the reaction Ru(C2H5)Cp(CO)2* → Ru(C2H5)(CO)2* + (Cp)* on Ru(0001) precovered with 5.0 O per nm², 1.59 nm² cell | rev-vdW-DF2 (remark: this method missed its lab check on clean surfaces' barriers; the barrier may be too high, as the path starts above the reactants' lowest state; DFT didn't follow the whole path; the clean surface's value is doubtful) | ΔETS relative to the clean surface (gas-phase reference for both): 1.06 eV
reaction Ru(acac)3* → Ru(acac)2* + acac* on Al-terminated RuAl(100) precovered with 14.9 Al per nm², 1.61 nm² cell, acac: acetylacetonate | RPBE//rev-vdW-DF2 (remark: the layer is metastable; the clean surface's value is doubtful; it binds differently on the clean surface) | ΔETS relative to the clean surface (gas-phase reference for both): -0.58 eV
elementary step (CH3)3CNH2* → CH3C(CH2)(CH3)NH2* + H* on NH-covered Ir(111) with 7.8 preadsorbed NH per nm², 1.03 nm² surface supercell | r2SCAN+rVV10//rev-vdW-DF2 (remark: the same calculation in rev-vdW-DF2 missed its lab check on clean surfaces' barriers; the layer has a lower arrangement that the search missed; the barrier may be too high, as the path starts above the reactants' lowest state; the layer rearranges into a higher form than its reference, and a lower one may exist; it binds differently on the clean surface) | ΔETS relative to the clean surface (gas-phase reference for both): 2.01 eV
reaction AlH(CH3)2* → Al(CH3)2* + H* on Al-terminated θ-CuAl2(001) precovered with 1.1 iPr-amd per nm², 1.83 nm² cell, iPr-amd: N,N'-diisopropylacetamidinate | rev-vdW-DF2 (remark: this method missed its lab check on clean surfaces' barriers; the clean surface's cell may differ in width) | ΔETS relative to the clean surface (gas-phase reference for both): 0.02 eV
RhCl(PF3)2* + Si* → Rh(PF3)2* + SiCl* over Rh(211) at an Si precoverage of 4.5 per nm², 1.78 nm² surface supercell | rev-vdW-DF2 (remark: this method missed its lab check on clean surfaces' barriers; the clean surface was searched harder than the layer; the clean surface's cell may differ in width) | ΔETS relative to the clean surface (gas-phase reference for both): -0.05 eV
reaction Si3H8* + Cl* → SiH3SiH2SiH2* + HCl* on Ru/Si-terminated CsCl-type RuSi(110) precovered with 7.2 Cl per nm², 0.97 nm² surface supercell | rev-vdW-DF2 (remark: this method missed its lab check on clean surfaces' barriers; the barrier may be too high, as the path starts above the reactants' lowest state; the layer rearranges into a higher form than its reference, and a lower one may exist; the barrier may be too low, as DFT didn't follow the whole path; the clean surface was searched harder than the layer; it binds differently on the clean surface) | ΔETS relative to the clean surface (gas-phase reference for both): 3.45 eV
the reaction Co(acac)3* → Co(CH3C(O)CHC(CH2)O)(acac)2* + H* on Co/Si-terminated CoSi(100) precovered with 5.1 Cl per nm², 1.56 nm² cell, acac: acetylacetonate | RPBE//rev-vdW-DF2 (remark: it binds differently on the clean surface) | ΔETS relative to the clean surface (gas-phase reference for both): 3.68 eV
reaction Ni(CH2CHCH2)(Cp)* → Ni(Cp)* + CH2CHCH2* on Ni/Si-terminated NiSi(111) precovered with 1.7 CH2CHCH2 per nm², 1.16 nm² surface supercell | RPBE//rev-vdW-DF2 (remark: only an estimate, as no saddle converged; it binds differently on the clean surface) | ΔETS relative to the clean surface (gas-phase reference for both): 0.25 eV
reaction SiH2I2* → SiHI2* + H* on Si-terminated CoSi2(111) precovered with 1.8 PF3 per nm², 1.12 nm² surface supercell | r2SCAN+rVV10//rev-vdW-DF2 (remark: the same calculation in rev-vdW-DF2 missed its lab check on clean surfaces' barriers; the clean surface's value is doubtful) | ΔETS relative to the clean surface (gas-phase reference for both): 0.08 eV
dissociation of WOF* into WF* and O* on the Si-terminated (112) surface of tetragonal WSi2 precovered with 9.6 O atoms/nm², 1.24 nm² surface supercell | optB88-vdW//rev-vdW-DF2 (remark: the same calculation in rev-vdW-DF2 missed its lab check on clean surfaces' barriers; the layer has a lower arrangement that the search missed; the barrier may be too high, as the path starts above the reactants' lowest state; the saddle has no imaginary mode on a rigid slab; the surface itself rearranges; the layer rearranges into a higher form than its reference, and a lower one may exist; the search may have missed a lower arrangement of the layer; may include a further rebuilding of the surface; the barrier may be too low, as DFT didn't follow the whole path) | ΔETS relative to the clean surface (gas-phase reference for both): 1.01 eV
reaction Ni(iPr-amd)2* → Ni(CH3CH(CH2)NC(CH3)NCH(CH3)CH3)(iPr-amd)* + H* on Al/Ni-terminated NiAl(110) precovered with 21.9 Ni per nm², 1.64 nm² cell, iPr-amd: N,N'-diisopropylacetamidinate | rev-vdW-DF2 (remark: this method missed its lab check on clean surfaces' barriers; the barrier may be far too high, as the path may not begin at the reactant's lowest pose; the surface itself rearranges; the program warned about an electronic state; the clean surface was searched harder than the layer; it binds differently on the clean surface) | ΔETS relative to the clean surface (gas-phase reference for both): -2.24 eV
the reaction Mo(CH2CHCH2)Cp(CO)2* → MoCp(CO)2* + CH2CHCH2* on Mo(321) precovered with 10.8 NH per nm², 1.67 nm² cell | RPBE//rev-vdW-DF2 (remark: the clean surface was searched harder than the layer; only an estimate, as no saddle converged; it binds differently on the clean surface; the clean surface's value is doubtful) | ΔETS relative to the clean surface (gas-phase reference for both): 4.16 eV